First-principles data

crystal & symmetry & case & functional & remark & formation energy [eV atom⁻¹] & observed \\
\hline
TaZr$_{5}$Si$_{4}$ & P4/m & - & DFT-PBEsol & - & -0.93 & - \\
Cu2HgSnSeTe3 & Ama2 & - & DFT-HSE06 & doubtful: it includes the strain energy of another functional's geometry & -0.29 & - \\
SnC$_{2}$N$_{2}$O$_{2}$ & P-1 & - & r2SCAN+rVV10 & - & -0.55 & - \\
SnCs$_{2}$BrCl$_{3}$I$_{2}$ & Amm2 & - & DFT (LDA) & doubtful: it includes the strain energy of another functional's geometry & -1.60 & - \\
Ni$_{2}$PtSi & I-4m2 & - & DFT-PBEsol & - & -0.48 & - \\
α-boric oxide & P3$_{1}$21 & started as P31 & MACE-MPA-0 (machine-learned potential) & - & -2.54 & formation enthalpy -1273.5 kJ/mol (hexagonal, 298 K) \\
PbBaAs & P2$_{1}$/m & - & AM05 & doubtful: it includes the strain energy of another functional's geometry & -0.65 & - \\
CCl$_{3}$F$_{3}$Sn & C2/m & - & DFT-r2SCAN & doubtful: it includes the strain energy of another functional's geometry & -1.32 & - \\